Task: estimate the TM result for Rh2Co3Ni (space group C2/m) (+2% uniaxial strain along [001]).
Answer: net magnetic moment μ 1.26 μB per atom

Task: estimate the PBEsol result for CuYOTe (space group P4/nmm).
Answer: effective mass of electrons 1.13 mₑ

Task: estimate the HSE06 result for Hg₄S₂SeTe (space group C2/m).
Answer: density of electronic states g(E) within roughly 0.2 eV on either side of the Fermi level 0.297 states/eV per atom

Task: estimate the PBEsol+DMFT result for Al₅PtRu₄ (space group P4/mmm).
Answer: largest long-lived d-shell local moment in the paramagnetic state 0.132 μ_B, largest unscreened (instantaneous) d-shell local moment 1.396 μ_B and effective mass enhancement 1.170

Q: What does HSE06 give for ZnHg₃SeTe₃ (space group Cm)?
A: The calculated band gap Eg is 0.20 eV.

Task: estimate the PBEsol result for Sn₃La₂SiSb₂ (space group Fmmm).
Answer: cell volume per atom 25.5 Å³/atom

Task: estimate the rVV10 result for LaCa₂O₂ (space group R-3m).
Answer: lowest Γ-point phonon frequency excluding acoustic modes (imaginary reported as negative) 101.9 cm⁻¹

Task: estimate the r2SCAN+D3(BJ)-ATM result for In₂LaO₄I (space group P4/mmm).
Answer: calculated smallest valence-to-conduction band gap at the same k-point 0.821 eV

Q: What does r2SCAN give for Al₂CuTi (space group Fm-3m)?
A: The density of electronic states g(E) within roughly 0.2 eV on either side of the Fermi level is 0.766 states/eV per atom and the average electron speed at the Fermi level is 3.052 10⁵ m/s.

Task: estimate the r2SCAN result for Pt₂P₃N (space group P2₁).
Answer: enthalpy of formation -0.44 eV per atom

Task: estimate the r2SCAN result for Na₄OBrI (space group I4mm) (remark: doubtful).
Answer: hole effective mass mh* harmonically averaged over directions 2.477 mₑ

Task: estimate the HSE06 result for GeAlGaO₄ (space group Cc).
Answer: calculated band gap Eg 5.07 eV

Q: What does r2SCAN-L give for TaV3C4 (space group Pm-3m)?
A: The density of electronic states g(E) within roughly 0.2 eV on either side of the Fermi level is 0.572 states/eV per atom.

Q: What does HSE06 give for Ga₂MgGeN₄ (space group I-42m)?
A: The calculated band gap Eg is 3.43 eV.

Task: estimate the rigid-ion Morse (force field) result for ordered Mg₀.₈Zn₀.₂O (space group Immm) (-2% biaxial strain in the (010) plane).
Answer: cell volume per atom 9.2 Å³/atom

Task: estimate the PBEsol result for chalcopyrite AGS (space group I-42d) (-1.5% uniaxial strain along [001]).
Answer: elastic strain energy 0.525 meV atom⁻¹ and longitudinal stress in uniaxial tension (+) or compression (−) -0.525 GPa

Task: estimate the HSE06 result for Bi₂HgMgLi₂ (space group P-4m2).
Answer: calculated band gap Eg 0.00 eV

Task: estimate the PBEsol result for RbCdTlCl6 (space group P312).
Answer: enthalpy of formation -1.19 eV per atom

Task: estimate the GFN1-xTB (tight binding) result for NbSi₃C₄ (space group P3m1).
Answer: density of electronic states g(E) within roughly 0.2 eV on either side of the Fermi level 0.539 states/eV per atom

Q: What does r2SCAN give for Rb3ClBr2 (space group P-3m1) (at 0.5 GPa)?
A: The cell volume per atom is 38.4 Å³/atom.

Q: What does r2SCAN give for Cd₃PCl₃ (space group Pm)?
A: The lowest Γ-point phonon frequency excluding acoustic modes (imaginary reported as negative) is 31.59 cm⁻¹, the average high-frequency dielectric constant is 3.969 and the direction-averaged n(0) is 1.992.

Q: What does HSE06@PBE give for rock-salt CsF (space group Fm-3m) (+2.25% biaxial strain in the (001) plane, other dimensions held)?
A: The calculated smallest valence-to-conduction band gap at the same k-point is 7.572 eV.

Task: estimate the r2SCAN+D4 result for Bi₄Se₄I₃Br (space group Cm) (remark: doubtful: it includes the strain energy of another functional's geometry).
Answer: enthalpy of formation -0.64 eV per atom

Q: What does AM05 give for In2BNAs2 (space group Cm)?
A: The density of electronic states g(E) within roughly 0.2 eV on either side of the Fermi level is 0.084 states/eV per atom.